r²SCAN run on Mg at the Σ19 (116)[1-10] symmetric tilt grain boundary in bcc Mo, one segregated atom for every 0.61 nm² of boundary (remark: only its sign was checked against measurements) finished: ΔW_sep per solute atom (Rice-Wang), as-cleaved solute site, negative for embrittlement = -0.63 eV, Δ(2γ_int), solute left at its as-cleaved site = -0.16 J/m2
r²SCAN+rVV10 run on fluorinated anatase TiO2(101) slab with 5.2 terminal F nm⁻² and 5.2 bridging F nm⁻², in which 3.4 O nm⁻² have been exchanged, each for 2 F, reaction O(surface) + 2 HF(g) → 2 F(surface) + H2O(g), 1.16 nm² slab cell (remark: not checked against measurements; a rebuilt layer, which a real surface needn't reach) finished: mean energy change of the reaction on going from zero to this coverage = -0.81 eV, mean reaction energy between 2.6 nm⁻² and this coverage = -0.89 eV
HSE run on low quartz (SiO2), (C_Si–Na_i) defect complex, global-minimum configuration found for each charge state (remark: the supercell may bias an open shell's anisotropy; not checked against measurements) finished: P_min (q = 0), lowest principal value of the elastic dipole tensor Pij (P > 0 for expansion) = -6.0 eV, P2 (q = 0), elastic dipole tensor eigenvalue with P1 ≤ P2 ≤ P3 (positive for expansion) = -0.1 eV, maximum eigenvalue of the elastic dipole tensor Pij for q = 0 (positive = expansive) = 9.5 eV
r²SCAN run on amorphous indium-zinc oxide (1:2 In:Zn), O atom (bonded to 2 In and 2 Zn; 3.05 Å from the defect) at an O vacancy holding one H (charge -1; as H on metal; the missing O was bonded to 2 In and 2 Zn; nearest metals In at 1.9 Å, Zn at 2.1 Å, Zn at 2.1 Å, In at 2.2 Å and Zn at 3.5 Å) (remark: not checked against measurements; a learned potential made the glass; it may ionize in a larger cell; metals trap two of the electrons, and in HSE06 such forms are almost never as stable as charge +1; without the cell's charged background, about 0.2 eV higher per unit of positive charge; with the core hole its sign may differ) finished: initial-state ΔBE(O 1s) vs. the O mean in the defect-free film = 0.23 eV, defect-induced initial-state shift in the O 1s binding energy of the same atom = -0.01 eV
r²SCAN-D4/SMD//B3LYP-D4 run on Sn-O bond breaking in Sn(OH)3-OZn(OH)(H2O)2 by aqueous H3PO4, as a cluster model of an oxide of In, Ga, Zn or Sn (IGZO, ITO and the like), with 3 extra explicit water molecules and 1 M etchant, route where the new group first attaches to the metal (remark: this method missed its lab check; in ωB97M-V/SMD it lies below a neighboring minimum, so is no barrier from that side; includes the metal's uptake of water; the metal may hold too few waters; forms with a further bridge, which can be much lower, were left out) finished: ΔG(separated reactants → TS2) at 25 °C (H transfer) = -149.4 kJ/mol
r²SCAN on HSE06 geometries run on monoclinic ZrO2 [P21/c], Ga on Zr's site next to a vacancy of O, charge +2, spin 1/2, on the O site with 3 Zr at a mean 2.09 Å, about C1 symmetry, nucleus: Zr with 7 O at 2.04 to 2.30 Å, 4.47 Å from the atom with the most spin (remark: the isotropic part lacks core polarization; in a test radical the isotropic part was over 25% off the all-electron value) finished: anisotropic component (A∥ − A_iso)/2 of the ⁹¹Zr hyperfine tensor = -0.99 MHz
r²SCAN on HSE06 geometries run on 4H-SiC, (Mg_Si–Ti_Si) defect complex, 4H polytype, charge 0, spin 1, on the quasi-cubic site of Si and the quasi-cubic site of Si, about C1 symmetry, nucleus: Ti with 4 C at 1.91 to 2.03 Å, part of the defect, 4.98 Å from the atom with the most spin (remark: not checked against measurements; the ground state is unsure; the sign means little, as η is near 1) finished: CQ(⁴⁷Ti) = -17.4 MHz
HISS + transition-state theory with a kT/h prefactor run on C_3≡Si• defect near the interface of SiO2 on the polar faces of 4H-SiC, 0.8 Å into the 4H-SiC from interface 1, the Si face, (0001), of 4H-SiC against SiO2, total charge 0, reaction: Si-H + H′2 → Si-H′ + HH′ (remark: one path at one site in one model; an end point may not be fully relaxed; the reactants have a lower arrangement; the same calculation in HSE06 missed its lab check) finished: log10 of the forward rate constant (s⁻¹) from the ZPE-corrected barrier at 125 °C = -23.4, log10 of the forward rate constant (s⁻¹) from the ZPE-corrected barrier at 400 °C = -8.3
HSE06 on r²SCAN geometries run on amorphous In-Zn oxide (In:Zn = 2:1), Zn atom (bonded to 4 O; to 5 O without the defect; 2.26 Å from the defect) at interstitial H (charge +1; as a hydroxyl; nearest metals Zn at 2.3 Å, In at 2.6 Å, In at 2.7 Å, In at 2.8 Å and In at 3.0 Å) (remark: such values missed their lab check; a learned potential made the glass) finished: zinc-67 quadrupolar coupling C_Q = 30.7 MHz
B2GP-PLYP-D3(BJ)//ωB97X-D3(BJ) run on reaction Cr(C2H4)(CO)5(g) + e⁻ → Cr(CO)5(g) + C2H4⁺(g) + 2e⁻ (remark: not checked against measurements) finished: 0 K thermochemical threshold energy = 11.65 eV
GGA-PBEsol run on tantalum silicide TaSi2 [P6_222, no. 180], point defect B_Si (remark: not checked against measurements) finished: defect formation energy relative to the lowest-energy B site at the Si-rich limit where a native defect becomes spontaneous = 1.27 eV
optB88-vdW//rev-vdW-DF2 run on SiH3N(CH3)2* → SiH2N(CH3)2* + H* on NiSi2(111), Si-terminated, 7.8 CO nm⁻² precoverage, slab cell with a surface area of 1.15 nm² (remark: the same calculation in rev-vdW-DF2 missed its lab check on clean surfaces' barriers; the surface itself rearranges; an adsorbed state may be short-lived; the layer has a lower arrangement that the search missed; the layer is metastable) finished: Ea from the adsorbed reactant = 0.82 eV
r²SCAN+rVV10 run on polar o-ZrO2 co-doped with cation-site Sc (3.12%) and anion-site H (1.56%), cell relaxed to zero stress, single Zr31ScO63H SQS, lowest-energy polarization inversion path found with no imposed uniformity, 32 f.u. (remark: not checked against measurements; its saddle is one of uniform reversal) finished: polarization switching barrier = 40.8 meV per formula unit
r²SCAN+rVV10 run on glassy Hf2Si2O5N2, one N2 molecule, site of lowest insertion energy in one supercell, nearest atom of the unperturbed glass 2.57 Å from its center, tightest contact N–O 2.50 Å, thermal motion neglected (remark: a learned potential made the glass) finished: net AIM charge on the molecule = -0.11 e, molecular bond length d = 1.114 Å, maximum host-atom displacement = 0.19 Å, E_strain (glass) = 0.24 eV
r²SCAN+rVV10 run on Hf0.5Zr0.5O2 in the antipolar Pbca structure with a cation-site Ce doping level of 6.25%, polar-phase (001) in-plane lattice, ε∥ = +3%, this phase in its lowest-energy epitaxial orientation, single quasirandom Hf15Zr15Ce2O64 supercell finished: average volume per cation = 34.82 Å3, σ∥ (mean in-plane stress, tensile positive) = 11.0 GPa
r²SCAN+rVV10 run on TiN(111), with a full layer of NH in the places of the next N, Hf atom (bonded to 4 Br, and to 3 N of the surface) of intact adsorbed HfBr4, coverage 1.08 per nm² (remark: an idealized termination) finished: smallest bond length d(Hf–Br) = 2.64 Å, largest bond length d(Hf–Br) = 2.72 Å, minimum adsorbate–substrate bond length d(Hf–N) = 2.26 Å, maximum Hf–N bond distance to the substrate = 2.41 Å, height relative to the topmost heavy atom of the surface before adsorption = 1.8 Å